Calculated properties

compound, system, theory, remark, barrier height measured from the adsorbed state [eV], apparent activation energy relative to the separated reactants [eV]
amorphous SiO₂ with 4.1 OH/nm², "reaction RuCpEt(CO)2 → Ru(C5H5)Et(CO)* + CO (RuCpEt(CO)2 = dicarbonyl(cyclopentadienyl)(ethyl)ruthenium), 1.45 nm² of surface per supercell", r2SCAN+rVV10, this method missed its lab check on barriers; one patch of a glass that a learned potential made; the slab has a lower form, 2.42, 1.34